r2SCAN meta-GGA predicts that SiO2 (silicon(IV) oxide) (P4_12_12) (α-cristobalite type, shear plane (011), shear direction [100], other stresses relaxed to zero) has a length of the most stretched Si–O bond at 17.5% shear strain of 1.625 Å, a length of the most stretched Si–O bond at 21% shear strain of 1.629 Å, a length of the most stretched Si–O bond at 24.5% shear strain of 1.632 Å, a length of the most stretched Si–O bond at 28% shear strain of 1.636 Å, a length of the most stretched Si–O bond at 31.5% shear strain of 1.639 Å and a length of the most stretched Si–O bond at 35% shear strain of 1.643 Å.